Calculated properties

r2SCAN molecular dynamics gives one impact of a neutral 25 eV Ar atom on α-cristobalite SiO2(101) with 4.9 single silanols per nm², after adding 2.5 HF per nm² (incident along the normal, aimed at a point 0.1 Å from the highest Si atom, on a line that passes 0.65 Å from F 0.4 Å above the top and 0.10 Å from Si 1.1 Å below the top, slab at 0 K, depths below the host's highest atom, negative above it) (remark: one trajectory, not a mean) a projectile depth position (t = 64.2 fs) of -0.26 Å, a projectile depth position (t = 104.7 fs) of -0.52 Å, a projectile depth position (t = 148.2 fs) of -0.98 Å, a projectile depth position (t = 193.2 fs) of -1.71 Å and a projectile depth position (t = 238.2 fs) of -2.58 Å.
r2SCAN molecular dynamics gives one impact of a neutral 50 eV Ar atom on clean MgO(100) surface (incident along the normal, aimed at a point 0.1 Å from the highest atom, which is O, on a line that passes 0.09 Å from O at the top and 0.10 Å from Mg 2.1 Å below the top, slab at 0 K, depths below the host's highest atom, negative above it) (remark: one trajectory, not a mean) a projectile depth position (t = 50.7 fs) of 0.18 Å, a projectile depth position (t = 110.6 fs) of -0.66 Å, a projectile depth position (t = 141.2 fs) of -1.85 Å, a projectile depth position (t = 168.6 fs) of -3.04 Å and a projectile depth position (t = 196.1 fs) of -4.25 Å.
r2SCAN molecular dynamics predicts that one impact of a neutral 50 eV Ar atom on β-Si3N4(0001) (6.0 NH2, 6.0 NH per nm²) after NH2 → F exchange at 4.0 per nm² (incident along the normal, on a line that passes 1.43 Å from F 0.2 Å below the top and 1.64 Å from H 0.8 Å below the top, slab at 0 K, depths below the host's highest atom, negative above it) (remark: one trajectory, not a mean) has a projectile depth position (t = 0.8 fs) of -2.70 Å, a projectile depth position (t = 5 fs) of -2.05 Å, a projectile depth position (t = 9.2 fs) of -1.40 Å, a projectile depth position (t = 13.4 fs) of -0.76 Å, a projectile depth position (t = 17.8 fs) of -0.15 Å and a projectile depth position (t = 23.7 fs) of 0.49 Å.
r2SCAN molecular dynamics gives one impact of a neutral 25 eV Ar atom on fluorinated monoclinic HfO2(-111), with 18.3 F per nm², after adding 6.1 HF per nm² (incident along the normal, on a line that passes 1.12 Å from H 2.2 Å below the top and 0.58 Å from O 2.9 Å below the top, slab at 0 K, depths below the host's highest atom, negative above it) (remark: one trajectory, not a mean) a projectile depth position (t = 1.2 fs) of -3.50 Å, a projectile depth position (t = 7.1 fs) of -2.85 Å, a projectile depth position (t = 13 fs) of -2.20 Å, a projectile depth position (t = 18.9 fs) of -1.55 Å, a projectile depth position (t = 24.9 fs) of -0.90 Å and a projectile depth position (t = 30.8 fs) of -0.25 Å.
r2SCAN molecular dynamics gives one impact of a neutral 25 eV H atom on Si(100)-(2×1), with one F on each dimer atom (incident along the normal, aimed at a point 0.1 Å from the highest Si atom, on a line that passes 0.59 Å from F 1.5 Å above the top and 0.10 Å from Si at the top, slab at 0 K, at the moment of the greatest force on the projectile) (remark: the pseudopotentials make the closest collision's repulsion too low; the slab is thin for this impact; one trajectory, not a mean) a projectile depth below the topmost host atom (negative if above) of 2.68 Å.
r2SCAN molecular dynamics gives one impact of a neutral 25 eV Ar atom on free monolayer of h-BN (incident along the normal, on a line that passes 0.71 Å from B at the top and 0.73 Å from N at the top, slab at 0 K, depths below the host's highest atom, negative above it) (remark: one trajectory, not a mean) a projectile depth position (t = 81.5 fs) of -1.25 Å and a projectile depth position (t = 110.1 fs) of -1.81 Å.
r2SCAN molecular dynamics predicts that one impact of a neutral 50 eV Ar atom on free sheet of graphene (incident along the normal, on a line that passes 0.76 Å from C at the top and 0.86 Å from C at the top, slab at 0 K, depths below the host's highest atom, negative above it) (remark: one trajectory, not a mean) has a projectile depth position (t = 29.4 fs) of -0.08 Å, a projectile depth position (t = 43.2 fs) of 0.57 Å, a projectile depth position (t = 73.1 fs) of 1.76 Å, a projectile depth position (t = 101.5 fs) of 3.02 Å, a projectile depth position (t = 133.1 fs) of 4.84 Å and a projectile depth position (t = 153.3 fs) of 6.10 Å.
r2SCAN molecular dynamics predicts that one impact of a neutral 50 eV Ar atom on bare Mo(110) (incident along the normal, aimed at a point 0.1 Å from the highest Mo atom, on a line that passes 0.10 Å from Mo at the top and 1.47 Å from Mo 2.1 Å below the top, slab at 0 K, depths below the host's highest atom, negative above it) (remark: one trajectory, not a mean) has a projectile depth position (t = 0.8 fs) of -4.17 Å, a projectile depth position (t = 5 fs) of -3.52 Å, a projectile depth position (t = 9.2 fs) of -2.87 Å, a projectile depth position (t = 13.4 fs) of -2.22 Å, a projectile depth position (t = 17.8 fs) of -1.58 Å and a projectile depth position (t = 21.9 fs) of -1.21 Å.